crystal, case, method, remark, "minimum segregation energy over all sites, relative to a substitutional site in bulk CuAl2 (negative if bound) [eV]"
substitutional S on Cu sites at the (112)[1-10] symmetric tilt grain boundary of θ-phase CuAl2, one impurity atom per 0.83 nm², DFT-PBEsol, not checked against measurements; the solute relaxes over 1 Å off that site, -1.15